amorphous InGaZnO4 of low density (4.75 g/cm³), Zn atom (bonded to 4 O; 2.61 Å from the defect) at interstitial H (charge -1; as a hydroxyl; nearest metals Zn at 2.6 Å, Zn at 2.6 Å, In at 2.7 Å, Ga at 2.8 Å and Ga at 3.1 Å); HSE06 on r²SCAN geometries (remark: such values missed their lab check; a learned potential made the glass; metals trap two of the electrons, and in HSE06 such forms are almost never as stable as charge +1); C_Q(⁶⁷Zn): 30.1 MHz